DFT results

With transition-state theory on optB88-vdW//r²SCAN+rVV10, we obtain for bis(ethylcyclopentadienyl)ruthenium adsorbed on a full inhibitor layer of CF3COOH (bound by CF3COOH + OH* → C2O2F3* + H2O; 3.4 per nm²) on a-SiO2 slab with 4.1 surface OH per nm² (10 Pa gas pressure, 1.45 nm² cell) (remark: not checked against measurements; crowded by its periodic images; one patch of a glass that a learned potential made; the slab has a lower form; with estimated vibrations) a log10(equilibrium coverage) of the molecularly adsorbed species at 250 °C, as a fraction of sites and with reactions neglected of -5.7.
Calculations on GeH4 adsorbed on a-Al2O3 slab with 7.2 surface OH per nm² (10 Pa gas pressure, 1.11 nm² cell) with transition-state theory on optB88-vdW//r²SCAN+rVV10 (remark: not checked against measurements; includes a surface proton's move; one patch of a glass that a learned potential made; the slab has a lower form) yield a log10(equilibrium coverage) of the molecularly adsorbed species at 250 °C, as a fraction of sites and with reactions neglected of -7.0.